breaking of the Si–O linkage by HF in water for phosphosilicate glass modeled as the Si(OH)3-OPO(OH)2 cluster, 3 further explicit waters, etchant at 1 mol/L, associative path / ωB97M-V/SMD//B3LYP-D4 (remark: this method missed its lab check) / Gibbs energy of the intermediate relative to the separated reactants (adduct, 25 °C) -19.7 kJ/mol
Ga-P bond breaking by H2O in the water-solvated Ga(OH)2(H2O)-PH2 cluster model of GaP, 6 further explicit waters, in pure water, hydrolysis / PBE0-D3(BJ)/SMD//B3LYP-D4 (remark: this method missed its lab check; includes the metal's uptake of water; the metal may hold too few waters) / Gibbs energy of the intermediate relative to the separated reactants (with the bond whole and no new group other than water on the metal, 25 °C) -3.0 kJ/mol